First-principles data

At the HSE03 level, Ag3CuI4 (P-43m) (+2.4% biaxial strain in the (110) plane, other dimensions held) (remark: doubtful: it includes the strain energy of another functional's geometry) shows an energy relative to the unstrained cell of 5.821 meV/atom.
At the r²SCAN level, tetragonal Tl₂SbBi (P4/mmm) (+2% uniaxial strain along [001]) shows a density of states within about 0.2 eV of the Fermi level of 0.494 states/eV per atom and a mean Fermi velocity of 6.772 10⁵ m/s.